Calculated properties

crystal & space group & system & method & result & experiment \\
\hline
rock-salt barium oxide & - & (001) in-plane biaxial strain of +2.4% & DFT (LDA) & lowest optical phonon frequency at Γ (imaginary shown as negative) -43.75 cm-1; relative permittivity ε$_r$ (electronic contribution, averaged over directions) 4.274; static refractive index n(0) averaged over directions 2.067; birefringence Δn (n$_e$ − n$_o$) 0.026 & unstrained BaO (rock-salt, Fm-3m): refractive index = 1.98 (at 589 nm); unstrained BaO (rocksalt, Fm-3m): electronic permittivity = 3.83 \\
intermetallic Mg$_3$Nb$_2$ & R-3m & - & DFT-PBEsol & lowest optical phonon frequency at Γ (imaginary shown as negative) -74.44 cm-1 & - \\